DFT results

formula; case; theory; remark; result
Pd at the coincidence interface of Cu(111) with N-terminated wurtzite AlN(000-1); substituting for Cu 3.0 Å from the interface plane, one solute atom per 0.72 nm², matched at 13:9 surface cells, rotated by 13.9°, AlN strained by -2.2% and -2.2%; r2SCAN; "not checked against measurements; an idealized interface, with no sites tried inside the AlN; the cell's two interfaces act on each other across the thin layer"; solute segregation energy, referenced to a substitutional site in bulk Cu (negative values favour segregation) 0.02 eV
Au-doped Σ17(410)[001] symmetric tilt grain boundary in fcc Cu; substituting on the most open Cu site, one solute atom per 0.79 nm²; r2SCAN; this method missed its lab check; solute segregation energy, referenced to a substitutional site in bulk Cu (negative values favour segregation) -0.75 eV
Ta at the Cu(111)/C-terminated 3C-SiC(-1-1-1) coincidence interface; one solute atom per 0.72 nm², matched at 13:9 surface cells, rotated by 13.9°, SiC strained by -1.4% and -1.4%; r2SCAN; "not checked against measurements; an idealized interface, with no sites tried inside the SiC"; energy change on moving the solute from a substitutional site in bulk Cu to the most stable segregation site -1.64 eV
Mn at the coincidence interface of Cu(111) with Mo(110); substituting on the most compressed Cu site, one solute atom per 1.11 nm², matched at 10:8 surface cells, rotated by 5.3°, Mo strained by 0.3% and -1.7%; r2SCAN; "not checked against measurements; an idealized interface, with no sites tried inside the Mo"; solute segregation energy, referenced to a substitutional site in bulk Cu (negative values favour segregation) 0.00 eV
Na dopant at the coincident-lattice interphase boundary between Cu(111) and body-centred cubic Ta(110); one solute atom per 0.78 nm², matched at 14:10 surface cells, rotated by 10.2°, Ta strained by 3.1% and -2.7%; r2SCAN; "not checked against measurements; an idealized interface, with no sites tried inside the Ta"; energy change on moving the solute from a substitutional site in bulk Cu to the most stable segregation site -0.23 eV
W at the coincidence interface of Cu(111) with Ru(0001); substituting on the most compressed Cu site, one solute atom per 0.72 nm², matched at 13:12 surface cells, rotated by 16.1°, Ru strained by -2.7% and -2.7%; r2SCAN; "not checked against measurements; an idealized interface, with no sites tried inside the Ru"; solute segregation energy, referenced to a substitutional site in bulk Cu (negative values favour segregation) -0.19 eV
Ta at the coincidence boundary between Cu (001) and TiN (001); substituting on the most open Cu site, one solute atom per 0.83 nm², matched at 13:9 surface cells, rotated by 33.7°, TiN strained by 1.5% and 1.5%; r2SCAN; "not checked against measurements; an idealized interface, with no sites tried inside the TiN"; solute segregation energy, referenced to a substitutional site in bulk Cu (negative values favour segregation) -1.08 eV
Ni solute at the Cu(111)∥BLG coincidence-lattice interface; one solute atom per 0.66 nm², matched at 12:13 surface cells, rotated by 16.1°, graphene strained by -1.5% and -1.5%; r²SCAN+rVV10; "not checked against measurements; an idealized interface, with no sites tried inside the graphene"; energy change on moving the solute from a substitutional site in bulk Cu to the most stable segregation site 0.02 eV